Simulation summary

[HSE06 hybrid DFT] cubic ScIrCoGa [#216]: heat of formation = -0.67 eV per atom
[mBEEF] tetragonal Rb2Mg2PAs [#99] (remark: doubtful): hole effective mass m_h* harmonically averaged over directions = 0.764 m₀
[r2SCAN meta-GGA] hexagonal K2Cu2SeTe [#187]: frequency of the lowest Γ-point optical mode (negative values denote imaginary frequencies) = 33.78 1/cm
[HSE06 hybrid DFT] cubic Sn [#223]: computed band-gap energy = 0.00 eV; vs expt.: Sn (α, Fd-3m): band gap = 0.0 eV (0 K)